Calculated properties

- non-crystalline InGaZnO4, O atom (bonded to 3 In and 1 Ga; 3.27 Å from the defect) at an O vacancy holding one H (charge +1; as H on metal; the missing O was bonded to 1 In, 1 Ga and 2 Zn; nearest metals Ga at 1.9 Å, Zn at 2.3 Å, Zn at 2.4 Å, In at 2.5 Å and Zn at 3.2 Å): r2SCAN (remark: such values missed their lab check; a learned potential made the glass) oxygen-17 quadrupolar coupling C_Q -2.66 MHz, electric field gradient asymmetry parameter 0.87
- Ga-Zn-O in the amorphous phase (Ga:Zn at. ratio 1:5), O atom (bonded to 1 Ga and 2 Zn at 1.79 to 1.91 Å), quenched, defect-free, sample ID 1: HSE06 on r²SCAN geometries (remark: such values missed their lab check; a learned potential made the glass) oxygen-17 quadrupolar coupling C_Q 3.76 MHz